Simulation summary

Compound, Space group, Case, Theory, Remark, Result
a-InGaZnO4 with an OH site density of 6.9 sites/nm², -, "HfCl4 adsorbed, 1.16 nm² of surface per supercell", rev-vdW-DF2//r2SCAN+rVV10, not checked against measurements; includes a rearrangement of the surface; one patch of a glass that a learned potential made; the adsorbed molecule has a nearly broken bond; the slab has a lower form, "adsorption energy of the intact molecule, negative when bound -2.81 eV"
H interstitial near the Si(111) interface with SiO2, -, "host a-SiO2, depth from interface 2: 5.3 Å, bonded neighbors: 1 O at q = +1, 1 Si at q = -1", HISS, one site in one model; one charge is only metastable; the same calculation in HSE06 missed its lab check, thermodynamic transition level ε(+1/0) relative to the Si valence band maximum 1.63 eV
ZnSe, F-43m, "shifted antiphase boundary on (110), after sliding sideways from the ideal structure", r²SCAN, -, normal displacement across the fault (positive for expansion) 0.313 Å
Si(001) 2x1 (rest of the surface covered with H), -, "reaction Ga(C2H5)2* → GaH(C2H5)* + C2H4(g) (β-hydride elimination; the group's β H atom goes to the Ga atom that bore the alkyl) at the two atoms of one dimer (Si-Ga(C2H5)2 and Si-H), simulation box cross-sectional area: 2.36 nm2", HSE06-D3(BJ)//r2SCAN+rVV10 with a CCSD(T) cluster correction, not checked against measurements, reaction energy ΔE with the products at infinite separation 1.39 eV